{"formula": "Sr2IrO3", "case": "(100) film, about 7 Å thick (on the ordered crystal's own axes), with Rh for the outermost Ir", "xc": "PBEsol", "mean nearest-neighbour distance [Å]": 2.102, "thickness t measured between outermost atomic centres [Å]": 5.329, "substituent–host NN distance in the slab [Å]": 1.902}
{"formula": "AuCo2Zr3", "sg": "#123", "case": "neutral Zr vacancy (13-fold site), vs. pure elements, 24 atoms/cell", "xc": "PET-OMat-S (machine-learned potential)", "formation energy [eV]": 1.88}
{"formula": "Sc3SeS2", "sg": "Immm", "xc": "MS-B86bl", "calculated electronic band gap [eV]": 0.00}
{"formula": "MnTlLi2Br6", "sg": "#2", "case": "neutral Li interstitial, periodic cell with 30 atoms", "xc": "WC", "net magnetic moment of the simulation cell (spin only) [μ_B]": 13, "max. atomic spin moment m_s [μ_B]": 4.268}